Calculated properties

Calculations on LuYCl<sub>2</sub>Br<sub>4</sub> (space group C2, monoclinic) with HLE17 (remark: doubtful) yield an average electron effective mass of 2.31 mₑ.

Calculations on Nb<sub>9</sub>TaZr (space group Cm, monoclinic) with LDA yield a mean atomic volume of 17.5 Å^3/atom.